First-principles data

crystal, system, functional, summed spin population Σρ(Al) [electrons], summed spin population Σρ(Cu) [electrons], summed spin population Σρ(Mg) [electrons], summed spin population Σρ(O) [electrons]
alpha-alumina, "Cu-Mg pair (Cu_i–Mg_Al), charge +1, spin 1/2, about C1 symmetry", HSE06, 0.00, 0.70, 0.00, 0.30